Calculated properties

CdSiF₆ (R3̄) (-1% isotropic strain within the (101̄0) plane) was studied in HSE06 (remark: without LO-TO splitting), where its highest optical phonon frequency at Γ equals 710 cm^-1. Sr2C3 (Pnnm) was studied in vdW-DF3-opt1, where its atomic volume equals 20 A^3/atom. Pd₂Si (I4/mmm) was studied in vdW-DF2, where its lowest Γ-point phonon frequency excluding acoustic modes (imaginary reported as negative) equals 58.56 cm^-1. Within PBEsol, Nb₂CSi (Pmn2₁) is found to have a formation enthalpy of -0.5 eV/atom.